First-principles data

r2SCAN meta-GGA gives Pt7TiCa2P3 in I-4m2 an absorption of a small sphere in water (400 to 700 nm) of 14 μm²/μm³ and an absorption of a small sphere in water (700 to 1350 nm) of 4.2 μm²/μm³.
r2SCAN meta-GGA predicts that Hf2ScAs3 in C2/m has an absorption of a small sphere in water (400 to 700 nm) of 13 μm²/μm³ and an absorption of a small sphere in water (700 to 1350 nm) of 9.0 μm²/μm³.
r2SCAN meta-GGA gives PdYP in P6_3/mmc an absorption of a small sphere in water (400 to 700 nm) of 16 μm²/μm³ and an absorption of a small sphere in water (700 to 1350 nm) of 3.3 μm²/μm³.
r2SCAN meta-GGA gives TiPdPtZn in F-43m an absorption of a small sphere in water (400 to 700 nm) of 15 μm²/μm³ and an absorption of a small sphere in water (700 to 1350 nm) of 6.6 μm²/μm³.
r2SCAN meta-GGA gives Pt2La3Ge3 in Cmcm an absorption of a small sphere in water (400 to 700 nm) of 15 μm²/μm³ and an absorption of a small sphere in water (700 to 1350 nm) of 6.3 μm²/μm³.
r2SCAN meta-GGA gives Mg4Sr3Si4 in Immm an absorption of a small sphere in water (400 to 700 nm) of 7.5 μm²/μm³ and an absorption of a small sphere in water (700 to 1350 nm) of 1.0 μm²/μm³.
r2SCAN meta-GGA gives triclinic Al11Mn4 an absorption of a small sphere in water (400 to 700 nm) of 9.1 μm²/μm³ and an absorption of a small sphere in water (700 to 1350 nm) of 3.6 μm²/μm³.
r2SCAN meta-GGA predicts that tetragonal FeMnAs in P4/nmm has an absorption of a small sphere in water (400 to 700 nm) of 16 μm²/μm³ and an absorption of a small sphere in water (700 to 1350 nm) of 4.3 μm²/μm³.
r2SCAN meta-GGA predicts that Al2Cu2Ba in I4/mmm has an absorption of a small sphere in water (400 to 700 nm) of 19 μm²/μm³ and an absorption of a small sphere in water (700 to 1350 nm) of 5.1 μm²/μm³.
r2SCAN meta-GGA gives Ta3SnS8 in P6_3mc an absorption of a small sphere in water (400 to 700 nm) of 18 μm²/μm³ and an absorption of a small sphere in water (700 to 1350 nm) of 9.0 μm²/μm³.
r2SCAN meta-GGA gives Al2Zn4Ag in R-3m an absorption of a small sphere in water (400 to 700 nm) of 3.5 μm²/μm³ and an absorption of a small sphere in water (700 to 1350 nm) of 1.1 μm²/μm³.
r2SCAN meta-GGA predicts that ordered Pd3Sn0.75Si0.25 in P4/mmm has an absorption of a small sphere in water (400 to 700 nm) of 13 μm²/μm³ and an absorption of a small sphere in water (700 to 1350 nm) of 2.4 μm²/μm³.
r2SCAN meta-GGA predicts that Al2Au6Pd in C2/m has an absorption of a small sphere in water (400 to 700 nm) of 24 μm²/μm³ and an absorption of a small sphere in water (700 to 1350 nm) of 3.1 μm²/μm³.
r2SCAN meta-GGA gives Au2CuLa2 in C2/m an absorption of a small sphere in water (400 to 700 nm) of 28 μm²/μm³ and an absorption of a small sphere in water (700 to 1350 nm) of 4.8 μm²/μm³.
r2SCAN meta-GGA gives Ir3TaY2 in P6_3/mmc an absorption of a small sphere in water (400 to 700 nm) of 12 μm²/μm³ and an absorption of a small sphere in water (700 to 1350 nm) of 5.5 μm²/μm³.
r2SCAN meta-GGA gives Sn3Ni2Sc in I4/mmm an absorption of a small sphere in water (400 to 700 nm) of 15 μm²/μm³ and an absorption of a small sphere in water (700 to 1350 nm) of 5.9 μm²/μm³.
r2SCAN meta-GGA predicts that Al6ZnAg5 in C2/m has an absorption of a small sphere in water (400 to 700 nm) of 9.9 μm²/μm³ and an absorption of a small sphere in water (700 to 1350 nm) of 2.6 μm²/μm³.
r2SCAN meta-GGA predicts that Cu5Au6As in Immm has an absorption of a small sphere in water (400 to 700 nm) of 20 μm²/μm³ and an absorption of a small sphere in water (700 to 1350 nm) of 3.2 μm²/μm³.
r2SCAN meta-GGA predicts that Al2PdRhTi2 in P-6m2 has an absorption of a small sphere in water (400 to 700 nm) of 16 μm²/μm³ and an absorption of a small sphere in water (700 to 1350 nm) of 4.8 μm²/μm³.
r2SCAN+rVV10 gives ordered Ga0.5Al0.5Bi in I-42d an absorption of a small sphere in water (400 to 700 nm) of 9.6 μm²/μm³ and an absorption of a small sphere in water (700 to 1350 nm) of 2.8 μm²/μm³.
r2SCAN meta-GGA gives Ta8Nb2Al in P-1 an absorption of a small sphere in water (400 to 700 nm) of 16 μm²/μm³ and an absorption of a small sphere in water (700 to 1350 nm) of 3.9 μm²/μm³.
r2SCAN meta-GGA predicts that IrRh3Ca2P4 in P-4m2 has an absorption of a small sphere in water (400 to 700 nm) of 22 μm²/μm³ and an absorption of a small sphere in water (700 to 1350 nm) of 6.7 μm²/μm³.
r2SCAN meta-GGA gives Be5Pd6Li in Immm an absorption of a small sphere in water (400 to 700 nm) of 20 μm²/μm³ and an absorption of a small sphere in water (700 to 1350 nm) of 5.7 μm²/μm³.
r2SCAN+rVV10 gives SnAg2Se3 in Imm2 an absorption of a small sphere in water (400 to 700 nm) of 8.2 μm²/μm³ and an absorption of a small sphere in water (700 to 1350 nm) of 4.3 μm²/μm³.